Computed values

* Mn2Fe2Co2GaAl (P-4m2): DFT-r2SCAN average Bader charge of Mn 0.44 e, average Bader charge of Fe -0.64 e, average Bader charge of Co -0.68 e, average Bader charge of Ga 0.02 e, average Bader charge of Al 1.74 e
* Cu-Zn-Ga compound Cu6Zn2Ga (C2/m): DFT-r2SCAN average Bader charge of Cu -0.09 e, average Bader charge of Zn 0.21 e, average Bader charge of Ga 0.11 e
* ZnGaAlTe3Se (P1): r2SCAN+rVV10 average Bader charge of Zn 0.64 e, average Bader charge of Ga 0.79 e, average Bader charge of Al 2.05 e, average Bader charge of Te -0.81 e, average Bader charge of Se -1.04 e
* plutonium germanide (PuGe3) (Pm-3m): DFT-r2SCAN average Bader charge of Pu 1.18 e, average Bader charge of Ge -0.39 e